DFT results

Pd₆AlHf (No. 123) by DFT (PBEsol) -> calculated energy band gap 0.0 eV
Zn₃Hg₂MgTe₆ (No. 156) by DFT (PBEsol) -> calculated energy band gap 0.3 eV
VRh (P4/mmm) by optB88-vdW -> calculated energy band gap 0.0 eV
CuCd₅ (No. 65), at 2 gigapascals by MS-B86bl -> calculated energy band gap 0.0 eV
Ta2Si (I4/mcm), +1.6% uniaxial strain along [100], other dimensions held by HSE06 hybrid DFT -> calculated energy band gap 0.0 eV; vs experimental value: unstrained Ta2Si (I4/mcm): band gap = 0 eV (metallic, no gap)
Eu₂H₃Cl (No. 164), (0001) plane strained biaxially by +0.8% by HISS -> calculated energy band gap 1.9 eV
C₆H₄BBrO₂ (No. 15), (001) plane strained biaxially by -0.75% by r2SCAN+D3(BJ) -> calculated energy band gap 3.9 eV
GaHgCl₄ (No. 2) by B3PW91 -> calculated energy band gap 4.3 eV
Al₃Ga₅Se₅S₃ (No. 156) by HSE06+D3 -> calculated energy band gap 1.9 eV
Ir₄V₂Ti₂ScY (No. 21), (001) plane strained biaxially by -3% by HISS -> calculated energy band gap 0.0 eV
ZnCu₂GeS₂Te₂ (No. 5), ε_biax = +2.4% in the (001) plane, all other strains zero by HSE06 hybrid DFT -> calculated energy band gap 1.0 eV
ZnLiKS₂ (No. 119) by PBEsol0 -> calculated energy band gap 4.3 eV
Al₂GaScN₄ (No. 6), Pm site ordering, fraction of unlike pairs = 62% by evGW0@r2SCAN -> calculated energy band gap 4.6 eV
YSb2 (P4/nmm), on the lattice of USb2 by HSE06 hybrid DFT -> calculated energy band gap 0.0 eV
Zn₂HgCdTe₄ (No. 6) by HSE06 hybrid DFT -> calculated energy band gap 1.3 eV
TaCo2Al5 (I4/mmm), at 6 GPa by r2SCAN+rVV10 -> calculated energy band gap 0.0 eV
Tl2SeCl4Br2 (I4/mmm) by DFT-LDA -> calculated energy band gap 2.2 eV
Nb₂CaSrO₆ (No. 31), under uniaxial strain of +0.75% in the [010] direction by r2SCAN meta-GGA -> calculated energy band gap 0.0 eV
Al₂LuYO₆ (No. 123) by r2SCAN0 -> calculated energy band gap 5.6 eV
VSrF₆ (No. 166), collinear AFM, moments changing sign from one (101̄0) plane to the next by HSE06 hybrid DFT -> calculated energy band gap 3.3 eV
SrHOCl (No. 156) by HSE06 hybrid DFT -> calculated energy band gap 6.3 eV
Li₂PdY₃ (No. 123) by MS-PBEl -> calculated energy band gap 0.0 eV
CdZn₄Mg₆Si (No. 65) by HSE06 hybrid DFT -> calculated energy band gap 0.0 eV
GaInSc₃N₅ (No. 44), (001) plane strained biaxially by -3% by HSE06 hybrid DFT -> calculated energy band gap 1.9 eV